DFT results

Within r2SCAN meta-GGA, the (02-21) surface plane of Zn₂Ru₃MnZr₆O₂ (#166) is found to have an E_surf of 1.97 J/m^2.
Within r2SCAN meta-GGA, the (021) surface plane of ordered CoGe₀.₅Si₀.₅ (#4) (treated as non-magnetic) is found to have an E_surf of 1.79 J/m^2.
The (10-2) surface plane of TlNaBr₄ (#14) was studied in r2SCAN+rVV10, where its E_surf equals 0.18 J/m^2.
The (10-3) surface of V8WGe (P2/m) was studied in r2SCAN meta-GGA, where its E_surf equals 2.66 J/m^2.
The (010) surface of LuFeGe2 (Cmcm) (no spin) was studied in DFT (PBEsol), where its E_surf equals 1.01 J/m^2.
The (312) surface plane of AuIrTa₆ (#200) was studied in r2SCAN meta-GGA, where its E_surf equals 2.86 J/m^2.
The (10-10) surface plane of Th₃Sb₃As (#161) was studied in r2SCAN+rVV10 (remark: may be polar), where its E_surf equals 1.25 J/m^2.
Within r2SCAN meta-GGA, the (311) surface plane of Sc₂MgO₄ (#227) is found to have an E_surf of 1.63 J/m^2.
The (110) surface plane of tau-Al₃Co₂₀B₆ was studied in r2SCAN meta-GGA, where its E_surf equals 2.53 J/m^2.
The (20-1) surface plane of In₃Ru₂La₃ (#12) was studied in r2SCAN meta-GGA (remark: perhaps lowered by a distortion), where its E_surf equals 0.91 J/m^2.
The (121) surface plane of BiCdAs (#24) was studied in r2SCAN+rVV10, where its E_surf equals 0.55 J/m^2.
The (0001) surface of BaSrLaMnSiHF4 (R3m) was studied in r2SCAN meta-GGA, where its E_surf equals 0.44 J/m^2.
The (111) surface of Nb4O5 (P42/nmc) was studied in r2SCAN meta-GGA, where its E_surf equals 1.88 J/m^2.
Within r2SCAN meta-GGA, the (210) surface of SrLa3Mn3AlSi4B12 (P1) is found to have an E_surf of 1.33 J/m^2.
The (11-22) surface plane of Sc₄Ba₃O₉ (#163) was studied in r2SCAN meta-GGA, where its E_surf equals 1.15 J/m^2.
The (210) surface of Ir2MoO6 (P42/mnm) was studied in r2SCAN meta-GGA, where its E_surf equals 1.65 J/m^2.
The (311) surface plane of AlW₂Ti (#225) was studied in r2SCAN meta-GGA (remark: perhaps lowered by a distortion), where its E_surf equals 1.88 J/m^2.
Within r2SCAN meta-GGA, the (001) surface of HfSnSe3 (Pnma) is found to have an E_surf of 0.08 J/m^2.
Within r2SCAN meta-GGA, the (01-14) surface plane of AlMnLa₂Si₂ (#164) is found to have an E_surf of 1.02 J/m^2.
The (103) surface plane of NbCu₃S₄ (#82) was studied in r2SCAN meta-GGA (remark: may be polar), where its E_surf equals 0.42 J/m^2.
Within r2SCAN meta-GGA, the (051) surface plane of Fe₆Mn₂Ta (#44) is found to have an E_surf of 2.50 J/m^2.
The (10-11) surface plane of WTiN₂ (#194) was studied in r2SCAN meta-GGA, where its E_surf equals 1.47 J/m^2.
Within r2SCAN meta-GGA, the (110) surface of Fe2TiGa (Fm-3m) is found to have an E_surf of 1.79 J/m^2.
The (11-20) surface plane of CuLuO₃ (#185) was studied in r2SCAN+U, where its E_surf equals 0.84 J/m^2.